Formula  Symmetry  Case  Method  Relative energy ΔE_LDA with respect to the trial's reported lower-energy structure [meV atom⁻¹]
La3Al  Pm-3m  compare: structure  LDA against the same structure relaxed again  16
UNi2P2  I4/mmm  compare: structure  LDA against the same structure  26
rock-salt HfN  Fm-3m  compare: structure  LDA against the same structure relaxed again  16